Calculated properties

According to r2SCAN molecular dynamics, one impact of a neutral 25 eV Ar atom on β-Si3N4(0001) with 6.0 NH2 and 6.0 NH per nm², after adding 5.3 HCl per nm² (incident along the normal, aimed at a point 0.1 Å from the highest Si atom, on a line that passes 1.22 Å from H 4.1 Å above the top and 0.33 Å from H 3.1 Å above the top, slab at 0 K, at the moment of the greatest force on the projectile) (remark: one trajectory, not a mean) has a force on the incident particle of 17.0 eV/Å, a distance between the projectile and the nearest H atom of 1.65 angstrom and a projectile position along the inward surface normal, with the highest host atom as zero of -4.41 angstrom.
According to r2SCAN molecular dynamics, one impact of a neutral 25 eV Ar atom on α-quartz SiO2(0001) with 9.7 geminal silanol groups/nm², dosed with 2.8 HCl/nm² (incident along the normal, on a line that passes 1.88 Å from Cl 2.1 Å above the top and 0.48 Å from H 0.6 Å above the top, slab at 0 K, at the moment of the greatest force on the projectile) (remark: one trajectory, not a mean) has a force on the incident particle of 19.3 eV/Å, a distance between the projectile and the nearest O atom of 1.74 angstrom and a projectile position along the inward surface normal, with the highest host atom as zero of -1.31 angstrom.
At the r2SCAN molecular dynamics level, one impact of a neutral 25 eV Kr atom on fluorinated m-HfO2(-111) slab with F coverage of 18.3 nm⁻² (normal-incidence trajectory, lateral offset 1.14 Å from F (1.0 Å above top) and 1.30 Å from Hf (0.5 Å below top), T = 0 K, evaluated when the force on the projectile is greatest) (remark: one trajectory, not a mean) shows a force on the incident particle of 20.1 eV/Å, a distance between the projectile and the nearest Hf atom of 2.05 angstrom and a projectile position along the inward surface normal, with the highest host atom as zero of -0.80 angstrom.